reaction Ru(Me-amd)2* + H* → Ru(Me-amd)* + HMe-amd* on Al/Ru-terminated RuAl(110), HMe-amd: N,N'-dimethylacetamidine, Me-amd: N,N'-dimethylacetamidinate; harmonic transition-state theory on rev-vdW-DF2 (remark: this method missed its lab check on barriers; the saddle is only one stage's, and another may be higher; the barrier may be far too high, as the path may not begin at the reactant's lowest pose; DFT didn't follow the whole path); log10 of the forward rate constant in site⁻¹ s⁻¹ at 200 °C and unit coverages: -10.8; log10 of the forward rate constant in site⁻¹ s⁻¹ at 300 °C and unit coverages: -6.5; log10 of the forward rate constant in site⁻¹ s⁻¹ at 400 °C and unit coverages: -3.5; log₁₀(k_−1/s⁻¹), reverse step, per site with θ = 1 for each reacting adsorbate, T = 300 °C: 0.0
surface reaction HfH(NH)Cl_ads → HfH(NH)_ads + Cl_ads on HfN(100), Hf/N termination; harmonic transition-state theory on r2SCAN+rVV10//rev-vdW-DF2 (remark: the same calculation in rev-vdW-DF2 missed its lab check on barriers); log10 of the rate constant of the forward reaction in s⁻¹ at 200 °C: 2.6; log10 of the rate constant of the forward reaction in s⁻¹ at 300 °C: 4.4; log10 of the rate constant of the forward reaction in s⁻¹ at 400 °C: 5.7; log₁₀(k_−1/s⁻¹), reverse step, per site with θ = 1 for each reacting adsorbate, T = 300 °C: 7.8
CH₃CO* → CH₃C* + O* on Al/Cu-terminated η2-CuAl(001) (axes b < c < a); harmonic transition-state theory on r2SCAN+rVV10//rev-vdW-DF2 (remark: the same calculation in rev-vdW-DF2 missed its lab check on barriers); log10 of the rate constant of the forward reaction in s⁻¹ at 200 °C: 3.4; log10 of the rate constant of the forward reaction in s⁻¹ at 300 °C: 4.9; log10 of the rate constant of the forward reaction in s⁻¹ at 400 °C: 6.0; log₁₀(k_−1/s⁻¹), reverse step, per site with θ = 1 for each reacting adsorbate, T = 300 °C: 1.6
the reaction MoO2(acac)2* → MoO2(acac)* + acac* on Mo(110) precovered with 24.0 B per nm², 1.75 nm² cell, acac: acetylacetonate; harmonic transition-state theory on r2SCAN+rVV10//rev-vdW-DF2 (remark: the same calculation in rev-vdW-DF2 missed its lab check on clean surfaces' barriers; a ligand has nearly left the adsorbed molecule; the search may have missed a lower arrangement of the layer; the saddle is mainly another motion than the bond's breaking; may be too fast, as any rise to the separated fragments isn't counted); log10 of the rate constant of the forward reaction in s⁻¹ at 200 °C: 0.6; log10 of the rate constant of the forward reaction in s⁻¹ at 300 °C: 2.8; log10 of the rate constant of the forward reaction in s⁻¹ at 400 °C: 4.4
CH₃NH₂(a) → CH₃NH(a) + H(a) on the Al-terminated (101̄1) face of Ni₂Al₃; harmonic transition-state theory on r2SCAN+rVV10//rev-vdW-DF2 (remark: the same calculation in rev-vdW-DF2 missed its lab check on barriers); log10 of the rate constant of the forward reaction in s⁻¹ at 200 °C: 5.2; log10 of the rate constant of the forward reaction in s⁻¹ at 300 °C: 6.5; log10 of the rate constant of the forward reaction in s⁻¹ at 400 °C: 7.5; log₁₀(k_−1/s⁻¹), reverse step, per site with θ = 1 for each reacting adsorbate, T = 300 °C: -2.0; base-10 logarithm of the reactive sticking coefficient at 300 °C: 0.0
the reaction CH3NCH2CH(CH3)O* → CH3CHCH2NCH3* + O* on Al/Cu-terminated θ-CuAl2(101); harmonic transition-state theory on r2SCAN+rVV10//rev-vdW-DF2 (remark: the same calculation in rev-vdW-DF2 missed its lab check on barriers); log10 of the rate constant of the forward reaction in s⁻¹ at 200 °C: 4.6; log10 of the rate constant of the forward reaction in s⁻¹ at 300 °C: 6.1; log10 of the rate constant of the forward reaction in s⁻¹ at 400 °C: 7.3
MoO₂Br₂* + Si* → MoO₂Br* + SiBr* on tetragonal MoSi₂(110) with mixed Mo/Si termination; harmonic transition-state theory on optB88-vdW//rev-vdW-DF2 (remark: the same calculation in rev-vdW-DF2 missed its lab check on barriers); log10 of the forward rate constant in site⁻¹ s⁻¹ at 200 °C and unit coverages: 4.8; log10 of the forward rate constant in site⁻¹ s⁻¹ at 300 °C and unit coverages: 6.3; log10 of the forward rate constant in site⁻¹ s⁻¹ at 400 °C and unit coverages: 7.5; log₁₀(k_−1/s⁻¹), reverse step, per site with θ = 1 for each reacting adsorbate, T = 300 °C: 9.7
AlCl₃* + NiCl₂* → AlCl₄* + NiCl* step on the (100) surface of NiAl with Al termination; harmonic transition-state theory on rev-vdW-DF2 (remark: this method missed its lab check on barriers; close to its periodic image, so may depend on the cell's size); log10 of the forward rate constant in site⁻¹ s⁻¹ at 200 °C and unit coverages: 4.5; log10 of the forward rate constant in site⁻¹ s⁻¹ at 300 °C and unit coverages: 5.9; log10 of the forward rate constant in site⁻¹ s⁻¹ at 400 °C and unit coverages: 6.9; log₁₀(k_−1/s⁻¹), reverse step, per site with θ = 1 for each reacting adsorbate, T = 300 °C: 8.1
HCOOH* → CHOH* + O* step on the (111) facet of Rh precovered with 1.3 hfac per nm², 1.57 nm² cell, hfac: hexafluoroacetylacetonate; harmonic transition-state theory on RPBE//rev-vdW-DF2 (remark: the barrier may be too high, as the path starts above the reactants' lowest state); log10 of the rate constant of the forward reaction in s⁻¹ at 200 °C: -0.7; log10 of the rate constant of the forward reaction in s⁻¹ at 300 °C: 1.5; log10 of the rate constant of the forward reaction in s⁻¹ at 400 °C: 3.1; log₁₀(k_−1/s⁻¹), reverse step, per site with θ = 1 for each reacting adsorbate, T = 300 °C: 7.1
step CH₃CH(CH₃)OH* → CH₃CH(CH₂)OH* + H* on COD-precovered Ru(0001) (1.3 COD/nm²), 1.59 nm² cell, cod: 1,5-cyclooctadiene; harmonic transition-state theory on rev-vdW-DF2 (remark: this method missed its lab check on clean surfaces' barriers; may be too fast, as any rise to the separated fragments isn't counted); log10 of the rate constant of the forward reaction in s⁻¹ at 200 °C: 5.7; log10 of the rate constant of the forward reaction in s⁻¹ at 300 °C: 6.8; log10 of the rate constant of the forward reaction in s⁻¹ at 400 °C: 7.6
decomposition of CH₃CH* into CH₃C* and H* over Si/Ti-terminated TiSi₂(131) in the C54 phase (lattice constants ordered a < b < c); harmonic transition-state theory on r2SCAN+rVV10//rev-vdW-DF2 (remark: the same calculation in rev-vdW-DF2 missed its lab check on barriers); log10 of the rate constant of the forward reaction in s⁻¹ at 200 °C: 4.9; log10 of the rate constant of the forward reaction in s⁻¹ at 300 °C: 6.4; log10 of the rate constant of the forward reaction in s⁻¹ at 400 °C: 7.4; log₁₀(k_−1/s⁻¹), reverse step, per site with θ = 1 for each reacting adsorbate, T = 300 °C: 8.5
AlCl₃(ads) → AlCl₂(ads) + Cl(ads) on Ir(111) at an AlCl precoverage of 4.8 nm⁻², supercell area of 1.03 nm²; harmonic transition-state theory on rev-vdW-DF2 (remark: this method missed its lab check on clean surfaces' barriers; an adsorbed state may be short-lived); log10 of the rate constant of the forward reaction in s⁻¹ at 200 °C: 9.3; log10 of the rate constant of the forward reaction in s⁻¹ at 300 °C: 9.9; log10 of the rate constant of the forward reaction in s⁻¹ at 400 °C: 10.4
c-[CCCH₂CHCCHCH₂CH]* + O* → c-[CCCHCH₂CHCCHCH]* + OH* on Pt(111); harmonic transition-state theory on rev-vdW-DF2 (remark: this method missed its lab check on barriers); log10 of the forward rate constant in site⁻¹ s⁻¹ at 200 °C and unit coverages: -1.0; log10 of the forward rate constant in site⁻¹ s⁻¹ at 300 °C and unit coverages: 1.6; log10 of the forward rate constant in site⁻¹ s⁻¹ at 400 °C and unit coverages: 3.4; log₁₀(k_−1/s⁻¹), reverse step, per site with θ = 1 for each reacting adsorbate, T = 300 °C: 2.0
AlHBr* dissociation to AlH* + Br* on the (110) face of Al-terminated D0₂₃ (ZrAl3-type) ZrAl₃; harmonic transition-state theory on rev-vdW-DF2 (remark: this method missed its lab check on barriers); log10 of the rate constant of the forward reaction in s⁻¹ at 200 °C: 11.5; log10 of the rate constant of the forward reaction in s⁻¹ at 300 °C: 11.8; log10 of the rate constant of the forward reaction in s⁻¹ at 400 °C: 12.0; log₁₀(k_−1/s⁻¹), reverse step, per site with θ = 1 for each reacting adsorbate, T = 300 °C: 10.6
Si₃H₈* + Br* → SiH₃SiH₂SiH₂* + HBr* step on Si-terminated WSi₂(112) (tetragonal phase) at 6.4 nm⁻² Br precoverage, supercell area of 1.24 nm²; harmonic transition-state theory on optB88-vdW//rev-vdW-DF2 (remark: the same calculation in rev-vdW-DF2 missed its lab check on clean surfaces' barriers; the surface itself rearranges; the layer rearranges into a higher form than its reference, and a lower one may exist; the layer has a lower arrangement that the search missed; the barrier may be too high, as the path starts above the reactants' lowest state); log10 of the forward rate constant in site⁻¹ s⁻¹ at 200 °C and unit coverages: -12.9; log10 of the forward rate constant in site⁻¹ s⁻¹ at 300 °C and unit coverages: -8.7; log10 of the forward rate constant in site⁻¹ s⁻¹ at 400 °C and unit coverages: -5.7
reaction NiCp2* → Ni(Cp)* + (Cp)* on Ni/Si-terminated NiSi(111) precovered with 2.6 N(CH3)2 per nm², supercell area of 1.54 nm²; harmonic transition-state theory on optB88-vdW//rev-vdW-DF2 (remark: the same calculation in rev-vdW-DF2 missed its lab check on clean surfaces' barriers; only an estimate, as no saddle converged; may be too fast, as any rise to the separated fragments isn't counted); log10 of the rate constant of the forward reaction in s⁻¹ at 200 °C: -0.2; log10 of the rate constant of the forward reaction in s⁻¹ at 300 °C: 2.1; log10 of the rate constant of the forward reaction in s⁻¹ at 400 °C: 3.7
surface reaction CH₃CNHCH₂_ads → CH₃CNHCH_ads + H_ads on CoSi₂(110), Co/Si termination; harmonic transition-state theory on optB88-vdW//rev-vdW-DF2 (remark: the same calculation in rev-vdW-DF2 missed its lab check on barriers); log10 of the rate constant of the forward reaction in s⁻¹ at 200 °C: 7.0; log10 of the rate constant of the forward reaction in s⁻¹ at 300 °C: 8.2; log10 of the rate constant of the forward reaction in s⁻¹ at 400 °C: 9.0; log₁₀(k_−1/s⁻¹), reverse step, per site with θ = 1 for each reacting adsorbate, T = 300 °C: 9.2
the reaction SiCl2I* → SiCl2* + I* on Si-terminated HfSi(210) (axes b < c < a); harmonic transition-state theory on RPBE//rev-vdW-DF2; log10 of the rate constant of the forward reaction in s⁻¹ at 200 °C: 11.8; log10 of the rate constant of the forward reaction in s⁻¹ at 300 °C: 11.9; log10 of the rate constant of the forward reaction in s⁻¹ at 400 °C: 12.0; log₁₀(k_−1/s⁻¹), reverse step, per site with θ = 1 for each reacting adsorbate, T = 300 °C: 10.6
the reaction cyclo[C(CH2)CCHCHCH]* → cyclo[CCCHCHCH]* + CH2* on Si-terminated ZrSi2(021) (axes c < a < b); harmonic transition-state theory on r2SCAN+rVV10//rev-vdW-DF2 (remark: the same calculation in rev-vdW-DF2 missed its lab check on barriers; the barrier may be far too high, as the path may not begin at the reactant's lowest pose); log10 of the rate constant of the forward reaction in s⁻¹ at 200 °C: -1.1; log10 of the rate constant of the forward reaction in s⁻¹ at 300 °C: 1.5; log10 of the rate constant of the forward reaction in s⁻¹ at 400 °C: 3.4; log₁₀(k_−1/s⁻¹), reverse step, per site with θ = 1 for each reacting adsorbate, T = 300 °C: 1.1